Relaxed structures from a DFT study of these cases:
- Fe on In's site with added H near the interface of amorphous HfO2 on amorphous In2O3
- Fe on In's site near the interface of amorphous HfO2 on amorphous In2O3

They can include metastable forms and reference structures, such as a clean host or a free molecule. Learned potentials proposed many of the starting structures, and made any amorphous part.

A periodic cell (FeHHf40In51O158, charge +3, net moment 3 μB), relaxed in HSE06:
251
Lattice="11 0 0 0 11 0 0 0 26.2338" pbc="T T T"
O 10.896 9.517 0.043
Hf 5.391 5.527 0.186
O 9.515 7.23 0.331
Hf 7.736 8.214 0.264
O 5.811 9.521 0.283
O 10.957 4.552 0.416
In 9.825 0.246 0.622
O 1.089 0.863 0.571
O 3.777 6.539 0.62
O 7.735 0.89 0.74
In 1.704 5.724 0.708
O 2.712 3.709 0.989
O 2.775 9.712 1.147
In 5.741 0.403 1.394
In 0.77 2.893 1.376
In 4.325 8.372 1.44
O 3.798 1.325 1.608
O 8.669 9.428 1.734
O 9.931 1.973 1.895
O 6.567 7.473 1.857
In 10.664 8.403 1.944
In 7.977 2.85 1.99
O 5.58 4.731 2.001
O 1.389 7.277 2.173
In 2.143 0.184 2.471
O 6.132 2.106 2.63
In 4.24 3.141 2.65
O 1.004 4.78 2.896
O 0.224 10.217 3.128
O 8.278 4.662 3.152
O 1.354 1.975 3.291
In 7.393 9.105 3.34
O 5.639 10.261 3.262
In 6.552 5.959 3.374
O 4.201 7.615 3.422
In 10.184 5.395 3.641
O 9.886 7.465 3.74
In 2.386 6.499 3.795
In 10.323 1.432 3.921
O 8.294 1.937 4.067
O 3.512 4.538 4.137
In 6.379 0.958 4.54
O 2.68 10.591 4.544
O 4.377 2.018 4.634
In 1.606 3.619 4.614
O 7.054 7.544 4.647
O 10.436 3.479 4.825
In 4.225 9.101 4.899
O 7.856 10.337 5.003
In 0.797 9.609 5.065
In 8.267 3.651 5.321
O 6.401 4.976 5.312
O 2.238 8.073 5.325
O 1.311 5.588 5.564
In 8.894 7.579 5.648
O 10.72 0.479 5.72
In 4.786 3.72 5.776
O 9.219 5.551 5.791
In 3.232 0.914 6.124
O 6.754 2.408 6.179
O 5.104 10.717 6.225
O 1.854 2.586 6.416
O 10.32 8.884 6.492
O 4.659 7.954 6.693
In 8.997 10.594 6.667
In 6.066 6.358 6.901
In 10.831 4.85 6.954
In 2.644 6.716 6.958
O 4.23 5.245 7.182
O 7.508 7.873 7.374
In 0.367 1.608 7.526
O 4.25 2.385 7.45
O 9.751 3.098 7.546
O 1.929 10.951 7.64
In 6.057 1.413 7.829
In 5.709 9.383 7.931
O 1.596 4.997 8.169
O 7.456 10.797 8.178
O 10.183 0.104 8.393
In 2.998 3.6 8.532
O 10.175 6.13 8.538
O 1.631 7.682 8.46
O 7.243 5.282 8.579
In 0.448 9.333 8.555
O 4.765 0.06 9.016
In 8.433 7.087 9.071
In 8.63 3.493 9.297
O 1.495 2.211 9.382
O 6.657 2.49 9.534
O 5.441 7.964 9.47
In 2.69 0.398 9.615
O 9.634 8.826 9.665
In 0.982 6.103 9.81
In 8.785 10.849 9.979
O 10.202 4.603 10.144
In 5.992 4.651 10.116
O 4.043 4.242 10.18
H 3.646 7.42 10.239
O 1.435 9.962 10.387
O 9.347 1.902 10.615
In 5.617 0.845 10.798
O 2.97 7.128 10.872
O 6.57 9.843 10.891
In 0.346 2.894 11.094
O 7.865 7.352 11.071
Fe 6.011 8.145 11.123
O 3.667 1.172 11.297
O 7.603 4.344 11.411
O 1.579 4.708 11.473
O 5.579 6.305 11.529
O 0.38 7.135 11.497
In 9.65 8.27 11.8
In 1.853 8.641 11.904
In 3.596 5.354 11.974
O 8.986 10.271 12.012
O 6.82 1.127 12.368
In 8.259 2.654 12.443
O 1.046 1.689 12.743
In 7.478 5.994 12.734
O 10.183 3.677 12.809
In 0.12 5.512 12.949
O 5.889 8.537 12.943
In 3.085 2.194 13.013
O 4.455 3.724 13.103
In 7.131 10.231 13.231
O 0.179 9.029 13.285
O 9.351 6.808 13.354
O 3.172 9.111 13.4
In 10.216 10.814 13.64
O 3.618 6.239 13.909
O 9.269 1.588 14.001
O 7.21 3.379 14.227
O 1.526 4.023 14.188
Hf 0.156 2.634 14.549
O 6.382 5.965 14.472
O 3.691 0.97 14.562
Hf 4.485 8.027 14.601
O 8.815 9.395 14.609
O 0.632 6.38 14.799
In 2.25 10.41 14.751
Hf 5.418 4.136 14.865
O 6.905 0.29 15.109
O 0.534 0.535 15.118
Hf 10.401 7.962 15.171
Hf 2.377 5.494 15.466
O 6.243 8.41 15.521
Hf 7.982 2.126 15.661
O 9.688 3.555 15.669
O 1.181 8.838 15.694
O 3.573 3.853 15.862
O 3.85 9.7 16.006
Hf 4.924 0.572 16.202
O 9.042 6.43 16.153
O 3.408 7.164 16.234
O 5.91 2.516 16.278
Hf 7.05 6.799 16.42
O 0.958 2.457 16.538
Hf 8.042 9.967 16.509
O 9.192 0.692 16.573
O 5.731 5.231 16.695
O 9.877 8.982 16.921
Hf 9.353 4.708 17.274
Hf 2.34 8.534 17.329
Hf 0.145 0.832 17.411
O 1.804 5.059 17.36
O 8.053 3.166 17.499
O 6.279 10.732 17.474
O 3.619 1.101 17.588
Hf 2.594 3.124 17.632
O 7.449 8.325 17.68
O 1.404 10.342 17.93
Hf 6.281 3.934 18.066
O 0.776 7.454 18.1
O 7.632 5.582 18.267
O 4.423 3.381 18.541
O 10.627 4.46 18.732
O 8.536 10.222 18.811
O 1.504 1.675 18.918
O 10.08 1.551 19.014
Hf 10.136 8.593 18.959
Hf 6.567 9.64 19.131
O 3.204 9.018 19.163
Hf 1.252 5.809 19.334
Hf 2.923 0.123 19.392
O 5.808 7.845 19.525
O 2.142 3.877 19.606
O 3.176 6.248 19.618
O 9.017 7.259 19.875
O 4.966 10.722 19.896
Hf 0.233 2.935 20.117
O 6.114 4.471 20.103
Hf 7.127 6.405 20.262
O 10.545 9.966 20.345
Hf 8.953 0.554 20.412
Hf 4.089 3.643 20.51
O 7.214 1.788 20.579
O 0.445 7.499 20.582
Hf 4.018 7.652 20.583
O 3.661 1.677 20.783
O 7.199 10.231 21.046
O 0.302 4.933 21.136
O 1.978 10.7 21.22
O 9.6 2.452 21.317
O 8.44 5.13 21.289
Hf 5.638 0.758 21.523
O 5.459 6.627 21.626
Hf 7.458 3.473 21.83
Hf 0.866 9.1 21.816
Hf 9.887 6.546 21.851
O 1.103 2.466 21.963
O 3.206 4.696 21.956
O 7.81 7.561 22.019
O 5.381 2.843 22.126
O 2.751 8.018 22.109
O 9.293 0.12 22.372
O 10.006 8.519 22.674
O 4.277 10.918 22.73
Hf 2.502 1.067 22.802
Hf 8.036 9.553 22.899
Hf 1.319 4.45 22.98
O 6.492 4.753 23.232
O 0.599 6.447 23.189
Hf 10.246 1.753 23.261
O 6.785 0.29 23.514
O 8.231 2.741 23.492
Hf 6.552 6.767 23.462
Hf 4.441 4.377 23.577
O 6.173 8.8 23.671
O 0.833 0.547 23.76
O 3.011 2.807 23.805
O 9.152 6.275 23.94
O 1.151 8.989 23.896
O 10.771 3.63 23.972
Hf 2.622 7.287 24.091
O 4.644 6.364 24.189
O 2.519 5.219 24.425
Hf 5.037 10.298 24.543
Hf 10.453 7.865 24.731
O 8.586 9.033 24.824
O 3.151 0.435 24.861
O 9.385 1.099 25.009
O 3.519 8.913 24.955
Hf 7.453 1.744 25.085
In 9.424 4.671 25.273
O 4.955 3.848 25.485
O 5.499 1.127 25.577
O 6.871 6.599 25.563
O 1.236 7.275 25.627
Hf 1.793 10.121 25.578
In 3.538 2.24 25.871
O 7.905 3.54 26.163

A periodic cell (FeHHf40In51O158, charge +2, net moment 4 μB), relaxed in HSE06:
251
Lattice="11 0 0 0 11 0 0 0 26.2338" pbc="T T T"
O 10.89 9.519 0.059
Hf 5.529 5.545 0.33
O 9.522 7.2 0.325
Hf 7.725 8.156 0.263
O 5.809 9.485 0.312
O 10.997 4.554 0.42
In 9.857 0.266 0.619
O 1.083 0.865 0.582
O 3.838 6.491 0.582
O 7.764 0.863 0.742
In 1.768 5.708 0.65
O 2.735 3.691 1.009
O 2.764 9.712 1.137
In 5.765 0.367 1.414
In 0.789 2.907 1.41
In 4.277 8.337 1.419
O 3.818 1.299 1.622
O 6.503 7.185 1.673
O 8.648 9.341 1.749
O 9.942 1.977 1.909
In 10.708 8.371 1.943
In 7.982 2.844 2.026
O 5.6 4.642 2.098
O 1.465 7.265 2.135
In 2.15 0.18 2.473
O 6.151 2.051 2.645
In 4.238 3.1 2.693
O 1.025 4.776 2.907
O 8.311 4.662 3.111
O 0.238 10.203 3.126
O 1.387 1.973 3.301
O 5.691 10.236 3.289
In 6.604 5.923 3.415
O 4.207 7.622 3.41
In 7.495 9.187 3.416
In 10.195 5.374 3.644
In 2.384 6.492 3.811
O 10.015 7.469 3.784
In 10.342 1.44 3.93
O 8.306 1.947 4.094
O 3.517 4.534 4.17
O 2.713 10.585 4.537
In 6.385 0.968 4.57
In 1.609 3.63 4.645
O 7.176 7.55 4.559
O 4.396 2.023 4.655
O 10.463 3.449 4.804
In 4.251 9.088 4.905
In 0.834 9.62 5.072
O 7.891 10.392 5.06
In 8.327 3.596 5.427
O 6.426 4.993 5.366
O 2.269 8.07 5.364
O 1.303 5.607 5.572
O 10.75 0.49 5.719
O 9.225 5.516 5.714
In 8.981 7.55 5.693
In 4.801 3.735 5.799
In 3.256 0.908 6.139
O 6.751 2.407 6.202
O 5.139 10.724 6.217
O 1.885 2.579 6.423
O 10.394 8.912 6.51
O 4.701 7.958 6.698
In 9.049 10.597 6.709
In 10.786 4.929 6.99
In 6.077 6.348 6.987
In 2.634 6.713 7.006
O 4.224 5.248 7.208
O 7.554 7.894 7.286
In 0.388 1.627 7.521
O 4.264 2.392 7.473
O 9.691 3.119 7.471
O 1.958 10.926 7.616
In 6.069 1.412 7.852
In 5.773 9.38 7.912
O 1.576 5.015 8.147
O 7.491 10.807 8.214
O 10.177 6.487 8.28
O 10.238 0.118 8.398
In 2.994 3.626 8.54
O 7.281 5.274 8.583
In 0.466 9.256 8.571
O 1.818 7.674 8.66
O 4.782 0.025 9.003
In 8.391 7.152 9.065
In 8.688 3.497 9.333
O 1.53 2.209 9.363
O 5.816 7.856 9.37
In 2.696 0.395 9.59
O 6.668 2.485 9.553
In 0.704 6.026 9.747
O 9.635 8.88 9.691
In 8.853 10.879 9.998
O 10.373 4.404 10.061
In 6.026 4.602 10.118
H 3.126 7.527 10.102
O 4.051 4.306 10.16
O 1.398 10.011 10.387
O 9.344 1.859 10.644
In 5.618 0.816 10.795
O 3.357 7.505 11.05
O 6.437 9.798 10.974
In 0.372 2.917 11.108
O 7.909 7.346 11.109
Fe 5.939 8.072 11.121
O 3.674 1.195 11.269
O 7.688 4.322 11.376
O 1.643 4.807 11.496
O 5.654 6.219 11.538
O 0.426 7.174 11.453
In 9.671 8.28 11.81
In 3.628 5.465 11.934
In 1.857 8.711 11.914
O 8.94 10.259 12.042
O 6.808 1.117 12.37
In 8.275 2.627 12.439
O 1.095 1.747 12.744
In 7.56 5.968 12.718
O 10.2 3.701 12.872
In 3.127 2.239 12.985
In 0.186 5.529 12.957
O 5.851 8.453 12.963
O 4.469 3.781 13.087
In 7.069 10.191 13.204
O 0.17 9.051 13.289
O 9.423 6.805 13.368
O 3.149 9.194 13.443
In 10.154 10.795 13.692
O 3.689 6.259 13.937
O 9.273 1.598 14.01
O 7.197 3.335 14.206
O 1.536 4.061 14.219
Hf 0.162 2.665 14.539
O 6.533 5.907 14.488
O 3.708 1.026 14.565
Hf 4.443 8.085 14.611
O 8.791 9.36 14.629
Hf 5.439 4.162 14.842
O 0.69 6.428 14.805
In 2.241 10.489 14.773
O 6.9 0.283 15.102
O 0.51 0.569 15.116
Hf 10.415 7.962 15.184
Hf 2.411 5.513 15.478
O 6.202 8.4 15.531
Hf 7.981 2.139 15.664
O 9.684 3.554 15.69
O 1.174 8.895 15.697
O 3.595 3.87 15.876
O 3.834 9.756 16.035
Hf 4.928 0.605 16.206
O 9.078 6.448 16.176
O 3.387 7.207 16.249
O 5.915 2.542 16.283
Hf 7.061 6.809 16.402
O 0.972 2.478 16.546
Hf 8.045 9.983 16.509
O 9.19 0.706 16.576
O 5.717 5.271 16.688
O 9.889 9.019 16.927
Hf 9.355 4.719 17.282
Hf 2.323 8.577 17.325
Hf 0.138 0.867 17.417
O 1.812 5.08 17.367
O 8.042 3.185 17.507
O 6.286 10.763 17.48
O 3.626 1.132 17.602
Hf 2.601 3.15 17.641
O 7.469 8.35 17.667
O 1.394 10.384 17.943
Hf 6.269 3.964 18.053
O 0.77 7.477 18.092
O 7.628 5.604 18.257
O 4.425 3.403 18.561
O 10.633 4.478 18.738
O 8.543 10.248 18.822
O 1.507 1.708 18.932
O 10.079 1.582 19.022
Hf 10.134 8.619 18.956
Hf 6.578 9.668 19.131
O 3.199 9.062 19.154
Hf 1.253 5.835 19.332
Hf 2.926 0.159 19.4
O 5.814 7.874 19.488
O 2.15 3.909 19.622
O 3.17 6.286 19.61
O 9.016 7.284 19.876
O 4.973 10.737 19.914
Hf 0.242 2.962 20.128
O 6.127 4.483 20.101
Hf 7.133 6.424 20.243
O 10.551 9.99 20.347
Hf 8.963 0.574 20.427
Hf 4.103 3.669 20.533
O 7.227 1.806 20.603
O 0.444 7.521 20.571
Hf 4.018 7.699 20.551
O 3.672 1.702 20.794
O 0.299 4.95 21.143
O 7.21 10.25 21.056
O 1.976 10.739 21.231
O 9.618 2.466 21.332
O 8.444 5.151 21.282
Hf 5.65 0.779 21.538
O 5.46 6.654 21.555
Hf 7.453 3.503 21.843
Hf 0.871 9.123 21.809
Hf 9.899 6.561 21.852
O 1.121 2.494 21.976
O 3.213 4.713 21.982
O 7.811 7.574 22.03
O 5.389 2.856 22.141
O 2.761 8.081 22.079
O 9.306 0.136 22.388
O 10.012 8.532 22.672
Hf 2.513 1.096 22.818
O 4.284 10.95 22.75
Hf 8.046 9.567 22.91
Hf 1.333 4.473 22.99
O 0.683 6.493 23.142
O 6.468 4.795 23.206
Hf 10.258 1.782 23.27
Hf 6.468 6.817 23.41
O 6.799 0.318 23.533
O 8.232 2.774 23.508
Hf 4.441 4.41 23.63
O 6.159 8.849 23.647
O 0.846 0.585 23.786
O 3.036 2.825 23.831
O 9.276 6.265 23.935
O 1.143 9.028 23.89
O 10.784 3.652 23.98
O 4.566 6.441 24.045
Hf 2.608 7.31 24.054
O 2.503 5.229 24.475
Hf 5.033 10.318 24.558
Hf 10.46 7.877 24.731
O 8.576 9.013 24.83
O 3.163 0.461 24.886
O 3.51 8.938 24.946
O 9.399 1.125 25.014
Hf 7.47 1.758 25.1
In 9.446 4.69 25.304
O 6.888 6.586 25.448
O 4.996 3.912 25.528
O 5.519 1.135 25.607
O 1.242 7.299 25.622
Hf 1.791 10.144 25.573
In 3.589 2.264 25.895
O 7.914 3.558 26.191

A periodic cell (FeHHf40In51O158, charge +1, net moment 5 μB), relaxed in HSE06:
251
Lattice="11 0 0 0 11 0 0 0 26.2338" pbc="T T T"
O 10.891 9.517 0.05
Hf 5.526 5.559 0.337
O 9.519 7.197 0.319
Hf 7.719 8.153 0.258
O 5.808 9.494 0.297
O 10.99 4.554 0.421
In 9.843 0.256 0.635
O 1.069 0.869 0.58
O 3.832 6.506 0.556
O 7.753 0.866 0.742
In 1.765 5.707 0.657
O 2.72 3.699 1.007
O 2.765 9.726 1.132
In 5.746 0.383 1.403
In 0.774 2.909 1.421
In 4.274 8.344 1.421
O 3.798 1.313 1.615
O 6.478 7.191 1.65
O 8.653 9.351 1.721
O 9.922 1.977 1.916
In 10.713 8.365 1.94
In 7.967 2.872 2.038
O 5.571 4.663 2.109
O 1.481 7.271 2.121
In 2.131 0.186 2.473
O 6.131 2.066 2.631
In 4.215 3.115 2.699
O 1.018 4.781 2.906
O 8.289 4.716 3.054
O 0.226 10.197 3.108
O 1.369 1.978 3.303
O 5.661 10.248 3.253
In 6.572 5.945 3.435
O 4.2 7.622 3.402
In 7.484 9.237 3.383
In 10.174 5.357 3.634
In 2.365 6.495 3.816
O 10.05 7.457 3.774
In 10.306 1.46 3.943
O 8.274 2.015 4.099
O 3.496 4.555 4.177
O 7.2 7.589 4.493
O 2.685 10.592 4.524
In 6.354 0.996 4.561
O 4.363 2.058 4.644
In 1.593 3.635 4.659
O 10.45 3.453 4.788
In 4.228 9.098 4.889
O 7.901 10.462 4.986
In 0.81 9.622 5.068
O 2.242 8.073 5.344
O 6.412 5.053 5.404
In 8.312 3.608 5.492
O 1.289 5.605 5.585
O 10.719 0.485 5.711
O 9.236 5.506 5.702
In 8.974 7.535 5.655
In 4.799 3.77 5.805
In 3.221 0.919 6.126
O 6.699 2.442 6.194
O 5.105 10.746 6.162
O 1.83 2.566 6.432
O 10.38 8.902 6.495
O 4.665 7.972 6.657
In 9.018 10.569 6.686
In 10.773 4.927 7.013
In 2.612 6.727 7.006
In 6.031 6.378 7.113
O 4.192 5.254 7.234
O 7.597 7.877 7.219
In 0.349 1.585 7.544
O 4.229 2.396 7.451
O 9.654 3.112 7.452
O 1.914 10.915 7.599
In 6.024 1.399 7.824
In 5.751 9.375 7.895
O 7.429 10.801 8.075
O 1.564 5.013 8.157
O 10.149 6.461 8.314
O 10.161 0.088 8.415
In 2.969 3.612 8.546
O 7.289 5.217 8.605
In 0.41 9.25 8.593
O 1.782 7.675 8.658
O 4.737 10.996 8.959
In 8.344 7.155 9.055
O 5.881 7.747 9.195
In 8.683 3.459 9.348
O 1.522 2.172 9.37
O 6.642 2.437 9.543
In 2.692 0.357 9.572
O 9.601 8.846 9.718
In 0.687 6.011 9.76
O 10.404 4.338 10.03
In 8.682 10.794 10.02
In 6.023 4.549 10.141
H 3.15 7.511 10.096
O 4.043 4.232 10.175
O 1.391 9.99 10.39
O 9.301 1.801 10.645
In 5.656 0.796 10.767
O 6.73 9.973 10.766
O 3.397 7.502 11.039
In 0.373 2.877 11.115
O 7.888 7.327 11.135
Fe 5.992 8.028 11.062
O 3.698 1.115 11.258
O 7.731 4.269 11.356
O 1.648 4.808 11.506
O 0.42 7.166 11.461
O 5.666 6.092 11.588
In 9.658 8.266 11.839
In 3.644 5.438 11.937
In 1.858 8.686 11.909
O 8.981 10.256 12.116
In 8.283 2.584 12.442
O 6.714 1.188 12.454
In 7.571 5.895 12.717
O 1.138 1.749 12.759
In 3.187 2.177 12.949
O 10.218 3.676 12.868
O 5.771 8.642 12.931
In 0.198 5.516 12.975
O 4.466 3.754 13.113
In 7.075 10.252 13.17
O 0.175 9.014 13.323
O 9.423 6.76 13.37
O 3.114 9.168 13.458
In 10.17 10.771 13.741
O 3.718 6.256 13.944
O 9.288 1.591 14.028
O 7.236 3.393 14.225
O 1.522 4.09 14.248
Hf 0.185 2.664 14.539
O 6.519 5.95 14.487
O 3.724 1.014 14.574
Hf 4.493 8.1 14.568
O 8.813 9.334 14.674
Hf 5.447 4.179 14.842
O 0.711 6.446 14.814
In 2.256 10.482 14.781
O 6.93 0.298 15.125
O 0.531 0.569 15.133
Hf 10.435 7.966 15.205
Hf 2.43 5.533 15.482
O 6.223 8.413 15.553
Hf 7.996 2.146 15.663
O 9.71 3.557 15.7
O 1.183 8.909 15.728
O 3.607 3.882 15.889
O 3.858 9.759 16.036
Hf 4.948 0.604 16.206
O 9.093 6.451 16.19
O 5.926 2.553 16.279
O 3.408 7.216 16.251
Hf 7.073 6.821 16.403
Hf 8.061 9.985 16.52
O 9.207 0.712 16.59
O 0.99 2.474 16.556
O 5.733 5.279 16.695
O 9.914 9.033 16.958
Hf 9.37 4.72 17.283
Hf 2.356 8.576 17.324
Hf 0.156 0.863 17.423
O 1.826 5.087 17.375
O 8.056 3.187 17.511
O 6.295 10.762 17.493
O 3.646 1.135 17.608
Hf 2.616 3.158 17.638
O 7.491 8.35 17.686
O 1.419 10.389 17.96
Hf 6.281 3.965 18.051
O 0.792 7.482 18.103
O 7.641 5.604 18.266
O 4.438 3.405 18.566
O 10.646 4.48 18.743
O 8.552 10.254 18.839
O 1.522 1.711 18.941
O 10.094 1.582 19.031
Hf 10.155 8.62 18.966
Hf 6.59 9.67 19.138
O 3.22 9.062 19.164
Hf 1.267 5.837 19.332
Hf 2.94 0.163 19.399
O 5.825 7.876 19.497
O 2.163 3.911 19.626
O 3.185 6.285 19.618
O 9.037 7.278 19.884
O 4.985 10.743 19.921
Hf 0.255 2.963 20.13
O 6.141 4.48 20.104
Hf 7.148 6.423 20.238
Hf 8.974 0.579 20.433
O 10.563 9.996 20.358
Hf 4.114 3.673 20.536
O 7.237 1.809 20.609
O 0.46 7.527 20.577
Hf 4.029 7.699 20.558
O 3.681 1.708 20.8
O 0.308 4.954 21.146
O 7.217 10.255 21.065
O 1.989 10.741 21.236
O 9.628 2.471 21.338
O 8.453 5.154 21.289
Hf 5.659 0.782 21.544
O 5.472 6.645 21.553
Hf 7.461 3.506 21.847
Hf 0.883 9.126 21.815
Hf 9.91 6.564 21.852
O 1.128 2.497 21.98
O 3.221 4.715 21.985
O 7.818 7.581 22.028
O 5.398 2.859 22.147
O 2.773 8.083 22.087
O 9.312 0.14 22.395
O 10.019 8.535 22.674
Hf 2.52 1.099 22.819
O 4.29 10.954 22.752
Hf 8.051 9.57 22.911
Hf 1.34 4.475 22.992
O 0.692 6.495 23.141
O 6.477 4.795 23.212
Hf 10.261 1.786 23.278
Hf 6.476 6.818 23.405
O 6.804 0.318 23.538
O 8.239 2.773 23.511
Hf 4.448 4.414 23.634
O 6.158 8.85 23.642
O 0.851 0.587 23.786
O 3.039 2.83 23.831
O 9.281 6.268 23.932
O 1.148 9.029 23.894
O 10.788 3.657 23.983
O 4.571 6.446 24.035
Hf 2.613 7.311 24.063
O 2.51 5.23 24.476
Hf 5.036 10.319 24.561
Hf 10.463 7.881 24.733
O 8.574 9.012 24.827
O 3.164 0.468 24.885
O 3.51 8.944 24.946
O 9.403 1.125 25.023
Hf 7.472 1.761 25.107
In 9.442 4.698 25.308
O 6.894 6.579 25.439
O 4.992 3.921 25.534
O 5.514 1.147 25.599
O 1.237 7.29 25.62
Hf 1.788 10.155 25.573
In 3.583 2.275 25.895
O 7.911 3.561 26.188

A periodic cell (FeHHf40In51O158, charge +5, net moment 3 μB), relaxed in HSE06:
251
Lattice="11 0 0 0 11 0 0 0 26.2338" pbc="T T T"
Hf 5.393 5.466 0.135
O 10.872 9.501 0.068
Hf 7.724 8.207 0.269
O 5.797 9.502 0.316
O 9.501 7.232 0.369
O 10.959 4.509 0.498
In 9.755 0.2 0.593
O 1.127 0.792 0.56
In 1.78 5.611 0.57
O 3.795 6.465 0.685
O 7.704 0.898 0.752
O 2.719 3.632 0.959
In 0.775 2.762 1.242
O 2.703 9.587 1.223
In 5.764 0.367 1.433
In 4.352 8.329 1.419
O 3.83 1.272 1.632
O 8.641 9.446 1.78
O 9.934 1.901 1.87
O 5.655 4.689 1.948
O 6.599 7.51 1.928
In 7.993 2.84 1.97
In 10.607 8.466 1.963
O 1.454 7.363 2.145
In 2.177 0.165 2.491
In 4.282 3.133 2.567
O 6.155 2.09 2.693
O 8.44 4.722 2.82
O 1.205 5.145 2.883
O 1.419 2.043 3.209
O 0.264 10.24 3.182
In 6.767 5.871 3.267
O 4.202 7.661 3.433
In 7.369 9.06 3.402
O 5.665 10.267 3.355
In 10.237 5.349 3.55
O 10.049 7.451 3.737
In 10.386 1.437 3.878
In 2.489 6.54 3.872
O 8.36 2.02 4.142
O 3.64 4.428 4.109
In 6.474 0.973 4.573
In 1.726 3.606 4.618
O 2.731 10.618 4.573
O 10.595 3.507 4.664
O 7.22 7.407 4.673
O 4.477 1.88 4.847
In 4.245 9.101 4.943
In 0.89 9.696 5.142
O 7.871 10.341 5.051
O 6.623 4.812 5.18
O 2.306 8.082 5.438
In 8.477 3.53 5.584
O 1.542 5.54 5.624
In 9.131 7.589 5.638
O 10.744 0.577 5.72
In 4.96 3.666 5.691
O 9.348 5.536 5.702
In 3.286 0.829 6.27
O 6.765 2.31 6.314
O 5.063 10.504 6.44
O 2.042 2.618 6.463
O 10.431 8.987 6.524
In 6.395 6.317 6.622
O 4.788 7.68 6.612
In 9.023 10.628 6.701
In 10.956 5.003 6.979
In 2.877 6.614 7.002
O 4.432 4.964 7.21
O 7.668 7.973 7.277
O 9.761 3.235 7.399
In 0.428 1.681 7.511
O 1.866 10.904 7.631
In 5.848 9.125 7.899
In 6.109 1.295 7.997
O 4.088 1.743 8.135
O 1.795 5.1 8.221
O 10.492 6.636 8.2
O 7.426 10.697 8.322
O 10.142 0.254 8.364
O 7.486 5.406 8.356
In 3.146 3.591 8.556
O 2.015 7.806 8.601
In 0.513 9.436 8.583
In 8.685 7.227 8.958
O 1.489 2.293 9.328
In 8.602 3.593 9.275
H 2.675 7.985 9.297
O 6.72 2.672 9.354
O 5.687 7.662 9.434
O 4.666 10.258 9.401
In 2.811 0.548 9.652
O 9.723 9.006 9.709
In 0.783 5.974 9.803
In 6.088 5.538 9.865
In 8.822 -0.001 10.018
O 10.311 4.466 10.01
O 4.375 4.372 10.145
O 1.522 10.079 10.348
O 9.342 1.952 10.621
O 5.043 9.902 10.695
O 8.118 7.064 10.917
In 0.311 2.911 11.049
In 5.445 2.693 11.128
O 3.321 7.471 11.098
O 3.648 1.646 11.213
Fe 5.149 8.124 11.16
O 7.298 4.304 11.338
O 0.403 7.171 11.421
O 1.661 4.77 11.468
O 5.58 6.41 11.73
In 9.588 8.283 11.798
In 1.814 8.727 11.877
O 6.741 1.308 11.951
In 3.6 5.48 11.967
O 8.594 10.212 11.997
In 8.286 2.714 12.404
O 0.927 1.717 12.705
In 7.561 5.995 12.668
O 10.135 3.76 12.834
O 5.629 8.788 12.823
O 4.512 3.697 12.944
In 0.144 5.557 12.923
In 6.691 10.553 12.999
In 2.905 2.32 13.087
O 0.086 9.138 13.147
O 9.396 6.829 13.378
O 3.013 9.128 13.485
In 9.969 10.757 13.676
O 9.188 1.599 13.956
O 3.817 6.108 14.033
O 7.086 3.26 14.141
O 1.549 3.957 14.149
O 3.608 0.995 14.522
Hf 0.064 2.634 14.523
O 6.633 5.837 14.476
O 0.692 6.39 14.748
Hf 4.343 8.096 14.657
O 8.818 9.279 14.678
Hf 5.39 4.197 14.809
In 2.12 10.472 14.756
O 6.807 0.291 14.984
O 0.388 0.552 15.091
Hf 10.342 7.917 15.223
O 6.135 8.329 15.436
Hf 2.374 5.469 15.484
Hf 7.896 2.138 15.643
O 9.59 3.543 15.654
O 1.078 8.873 15.688
O 3.546 3.809 15.823
O 3.755 9.742 16.025
Hf 4.842 0.61 16.178
O 9.075 6.427 16.199
O 3.282 7.197 16.232
O 5.85 2.544 16.255
Hf 7.029 6.779 16.36
O 9.095 0.687 16.534
O 0.882 2.463 16.518
Hf 7.993 9.947 16.457
O 5.65 5.276 16.647
O 9.821 8.993 16.974
Hf 9.299 4.688 17.289
Hf 2.24 8.569 17.329
Hf 0.053 0.839 17.389
O 1.781 5.048 17.36
O 6.231 10.753 17.4
O 7.97 3.168 17.494
O 3.548 1.121 17.572
Hf 2.531 3.102 17.625
O 7.349 8.341 17.614
O 1.329 10.366 17.931
Hf 6.2 3.964 18.026
O 0.721 7.446 18.11
O 7.57 5.591 18.232
O 4.356 3.397 18.529
O 10.587 4.455 18.739
O 8.47 10.214 18.821
O 1.437 1.681 18.904
O 10.008 1.552 19
Hf 10.088 8.594 18.975
Hf 6.507 9.656 19.083
O 3.139 9.017 19.162
Hf 1.211 5.804 19.342
Hf 2.86 0.13 19.38
O 5.774 7.861 19.539
O 2.085 3.869 19.615
O 3.142 6.216 19.65
O 4.913 10.75 19.844
O 8.969 7.248 19.874
Hf 0.178 2.929 20.113
O 6.061 4.481 20.079
Hf 7.083 6.403 20.247
Hf 8.893 0.543 20.409
O 10.496 9.967 20.363
Hf 4.027 3.669 20.495
O 7.167 1.782 20.584
O 0.405 7.493 20.601
Hf 3.976 7.656 20.573
O 3.611 1.687 20.772
O 7.124 10.22 21.044
O 0.252 4.926 21.155
O 1.941 10.694 21.21
O 9.557 2.442 21.316
O 8.392 5.129 21.29
Hf 5.576 0.76 21.482
O 5.416 6.622 21.635
Hf 7.417 3.466 21.82
Hf 0.822 9.101 21.824
Hf 9.85 6.538 21.855
O 1.055 2.464 21.973
O 3.153 4.693 21.992
O 7.781 7.546 22.037
O 5.331 2.854 22.112
O 2.723 8.021 22.114
O 9.234 0.111 22.374
O 9.976 8.505 22.695
O 4.25 10.908 22.724
Hf 2.454 1.046 22.788
Hf 7.992 9.544 22.897
Hf 1.273 4.432 22.993
Hf 10.207 1.738 23.246
O 0.587 6.435 23.207
O 6.463 4.735 23.251
Hf 6.501 6.752 23.447
O 6.752 0.264 23.541
O 8.188 2.714 23.475
Hf 4.42 4.325 23.564
O 0.785 0.516 23.728
O 6.143 8.775 23.693
O 2.989 2.766 23.813
O 1.13 8.96 23.914
O 10.748 3.6 24.019
O 9.156 6.255 23.977
Hf 2.593 7.261 24.073
O 4.601 6.311 24.21
O 2.454 5.185 24.501
Hf 5.013 10.282 24.528
Hf 10.429 7.84 24.738
O 8.571 9.034 24.843
O 3.116 0.367 24.862
O 9.349 1.095 25.011
O 3.509 8.856 24.991
Hf 7.417 1.73 25.064
In 9.417 4.652 25.313
O 4.949 3.78 25.465
O 5.473 1.083 25.599
O 6.839 6.61 25.58
Hf 1.788 10.043 25.603
O 1.231 7.27 25.662
In 3.55 2.162 25.845
O 7.88 3.525 26.141
